formula  symmetry  method  remark  result
lithium strontium protactinium selenide Li$_{3}$Sr$_{2}$PaSe$_{6}$  C2/m  r2SCAN+rVV10  -  electrons per atom (filled shells, Pa 6d) 2.8; electrons per atom (filled shells, Pa 5f) 1.7; band centre from the valence band top (filled shells, Pa 5f) -0.79 eV; electrons per atom (filled shells, Se 4p) 4.9; band centre from the valence band top (filled shells, Se 4p) -1.39 eV
ordered In$_{0.5}$Al$_{0.5}$F$_{3}$  C2/m  r2SCAN+rVV10  -  mean electron mass 0.60 electron masses
intermetallic Sr$_{2}$Au$_{4}$Zn$_{3}$Al  P$\bar{4}$m2  r²SCAN  metallic, and in good metals electrons carry most of the heat  bulk over shear modulus 4.27; longitudinal sound speed 3.29 km/s; transverse sound speed 1.39 km/s; mean sound speed 1.57 km/s; Debye temperature 169 K; minimum lattice thermal conductivity 0.44 W/(m K)
C$_{6}$H$_{8}$FeN$_{10}$O$_{2}$S$_{2}$  C2/c  r2SCAN+rVV10  -  states at the Fermi level per eV per atom of its element (Fe 3d) 1.30; states at the Fermi level per eV per atom of its element (C 2p) 0.067; states at the Fermi level per eV per atom of its element (O 2p) 0.016; states at the Fermi level per eV per atom of its element (N 2p) 0.11; states at the Fermi level per eV per atom of its element (H 1s) 0.001; states at the Fermi level per eV per atom of its element (S 3p) 0.038
C$_{9}$H$_{12}$N$_{2}$O$_{6}$  P1  r2SCAN+rVV10  -  nearest neighbours (H–O) 0.98 Å; nearest neighbours (H–N) 1.03 Å; nearest neighbours (C–H) 1.08 Å; nearest neighbours (C–O) 1.22 Å; nearest neighbours (C–C) 1.35 Å
yttrium neptunium nitride Y$_{4}$NpN$_{5}$  I4/m  r²SCAN  -  nearest neighbours (Np–N) 2.40 Å; nearest neighbours (Y–N) 2.43 Å
strontium gallium germanide Sr$_{2}$Ga$_{7}$Ge  P$\bar{4}$m2  r²SCAN  -  reflectance (450 nm) 60 %; reflectance (550 nm) 57 %; reflectance (633 nm) 58 %; reflectance (650 nm) 58 %
calcium bismuth chromium oxide CaBiCr$_{2}$O$_{8}$  F222  r2SCAN+U  -  mean Bader basin volume (Ca) 11.5 Å³; mean Bader basin volume (Bi) 16.1 Å³; mean Bader basin volume (Cr) 7.3 Å³; mean Bader basin volume (O) 15.5 Å³